Calculated properties

Compound	Space group	Case	Functional	Remark	Result	expt.
ZnCN2 (zinc cyanamide)	R-3m	-	r2SCAN+D4	-	magnetization M 0.00 μB/atom	-
CdZnTe2	I-42d	-	HSE06+D3	-	calculated energy band gap 2.00 eV	-
MnTiGeO5	P-1	-	r2SCAN+U, with HSE06's ε∞	-	ε_s 14.9	-
ordered Ge0.25Si0.75C	I-42m	temperature: 300	Boltzmann equation in PET-MAD, on a structure that the potential relaxed and DFT didn't	-	relative coherence contribution to the lattice thermal conductivity at 300 K (BTE, machine-learned potential) 0.07 %; 4ph share of the total scattering rate of heat-carrying phonons at 300 K (phonon BTE with an ML potential) 1.2 %; phonon MFP at 50% of cumulative κ_L at 300 K from the Boltzmann transport equation with an MLIP 719.9 nm; lattice thermal conductivity along the a axis at 300 K from the Boltzmann transport equation with a machine learning interatomic potential 180.71 W/(m K); phononic thermal conductivity κ_ph parallel to the crystallographic b axis at 300 K from the BTE with a machine learning potential (MLP) 180.71 W/(m K); c-axis lattice thermal conductivity at 300 K from the Boltzmann transport equation with a machine-learned potential 177.99 W/(m K)	-
KAg2SbS4	I-42m	-	r2SCAN, averaged at 300 K, over all directions	-	direction-averaged hole mass 0.68 m_e	-
CaGe3Se4	Cc	-	B3LYP	-	E_form -0.74 eV/atom	-
T′-lanthanum cuprate	I4/mmm	-	Meep, on r2SCAN+U with the gap of HSE06	-	wire grid polarizer contrast ratio at 365 nm 7.5 dB; WGP transmittance at 365 nm 80 %	-
TiV2B4	Immm	(010) surface	r²SCAN	-	work function 3.83 eV	-
ordered PtTe0.5Se0.5	R3m	-	r²SCAN	-	rigidity modulus 25 GPa; elastic modulus (E) 66 GPa	-
Ta2N (ditantalum nitride)	Pnnm	-	r²SCAN	-	calculated density 15.70 g/cm^3; energy relative to the most stable decomposition products 31 meV atom⁻¹; atomization energy per atom 7.90 eV/atom; Fermi-level density of states 0.39 per eV per atom	Ta2N (P63/mmc): cohesive energy = 7.98 eV per atom (atomization enthalpy at 298 K, thermochemical cycle); Ta2N (hexagonal): density = 15.8 g/cm³
TlYO3	Ibca	-	r²SCAN	-	ε_∞ 5.00; lowest zone-centre optical mode frequency 67 cm^-1; wavenumber of the highest vibrational mode at the Brillouin zone center with TO–LO splitting 576 cm^-1	-
Ti4Fe3Ga	Im-3m	-	a learned potential, Reuss's bound at 300 K, on a structure that the potential relaxed and DFT didn't	-	MLIP-predicted bulk modulus (Reuss average) at 300 K 143.5 GPa	-
Ge3N4	P31c	-	r²SCAN	-	calculated energy band gap 2.77 eV	-
Ba8AgP5	P222_1	-	r2SCAN+rVV10	-	calculated minimum direct band gap 0.88 eV	-
LuAG garnet	-	-	r²SCAN	-	calculated density 6.72 g/cm^3; energy relative to the most stable decomposition products -22 meV atom⁻¹; atomization energy per atom 6.81 eV/atom	density = 6.68 g/cm³ (Ce3+-activated phosphor)
Sc2Zr3N6	C2/m	-	Meep, on r2SCAN with the gap of HSE06	-	wire grid polarizer contrast ratio at 248 nm 28.2 dB; WGP transmittance at 248 nm 47 %	-
(OF2)(PF5)	P2_1	-	HSE	-	calculated energy band gap 5.92 eV	-
LaErSc2O6	Pmc21	-	DD-RSH-CAM	4f levels left out	calculated energy by which the lowest direct gap exceeds the band gap with the DD-RSH-CAM functional 0.00 eV	-
Al3Si2	R-3m	-	r²SCAN	-	magnetization M 0.00 μB/atom	-
MgSc2O4	Fd-3m	-	r²SCAN	-	r2SCAN-BTE phonon thermal conductivity at 300 K, maximised over all directions 23.13 W/(m K); lattice thermal conductivity enhancement on isotopic purification at 300 K (r2SCAN) 0.8 %	-
LiGeB3	Pa-3	-	r²SCAN	-	E_form -0.12 eV/atom	-
fluorite-type PtGa2	Fm-3m	-	r2SCAN, with independent particles	-	365 nm k value of the film 2.10; film refractive index at 365 nm 2.58	-
FeO2 (iron dioxide)	I-42d	-	r2SCAN+U	-	magnetization M 0.00 μB/atom	-
CaNiSn3	I4mm	-	r²SCAN	-	calculated energy band gap 0.00 eV	-